Computed values

Compound, Space group, Case, Method, Remark, Result
rhombohedral SnIn3Au2, R-3m, "R-3m site ordering, fraction of unlike pairs = 50%", r2SCAN, -, atomic volume 24 Å3/atom
tetragonal ordered Cd0.5Hg0.5Te, P4/mmm, +0.75% [001] uniaxial strain, PET-OMat-S (machine-learned potential), -, atomic volume 29 Å3/atom
orthorhombic VZr11O24, Pmm2, "biaxial ε∥ = +1%, (001) plane", PBE, -, atomic volume 12 Å3/atom
rhombohedral Co2Cr3LiO8, R3m, -, PBE+U, -, largest atomic spin magnetic moment 2.850 μ_B
tetragonal Mn2CuScS4, P4/mmm, -, PET-OMat-S (machine-learned potential), -, ω_max(Γ) of the simulation cell 351.1 cm⁻¹
AgSiF6, P-1, -, LDA, doubtful: it relaxed to a cell whose proportions differ from the given one's by over 8%, atomic volume 11 Å3/atom
trigonal Ni5Fe, P-3m1, -, vdW-DF-C09, -, net spin moment 1.0 μB per atom
Li5ZrP3, C2/c, -, PBE, -, formation energy from the elements -0.8 eV atom⁻¹
VWC, P3m1, -, SevenNet-l3i5 (machine-learned potential), -, C44 100.6 GPa; Poisson's ratio (Hill) 0.345; longitudinal sound speed in the polycrystalline material 5.757 km s⁻¹; shear sound speed (polycrystalline) 2.798 km s⁻¹; θD from the mean sound velocity 409.4 K
trigonal SnSi4C3Ge2, P3m1, -, MACE-MPA-0 (machine-learned potential), -, lowest zone-center optical phonon frequency (negative if imaginary) 19.12 cm⁻¹
tetragonal ordered AlAs0.5Sb0.5, P-4m2, -, LDA, without LO-TO splitting, highest optical phonon frequency at Γ 362 cm⁻¹
orthorhombic NiCoFe, Imm2, -, LDA, doubtful, DOS within ~0.2 eV of EF 1.685 states/eV per atom; spin polarization ratio near the Fermi energy -10.28 %